First-principles data

Q: What does r2SCAN meta-GGA give for DyCuIn intermetallic (P-62m)?
A: The imaginary part of the interband dielectric function at 3 eV is 13 and the imaginary part of the interband dielectric function at 5 eV is 6.4.

Q: What does r2SCAN meta-GGA give for BaSrMgGa intermetallic (F-43m)?
A: The imaginary part of the interband dielectric function at 3 eV is 4.0 and the imaginary part of the interband dielectric function at 5 eV is 2.6.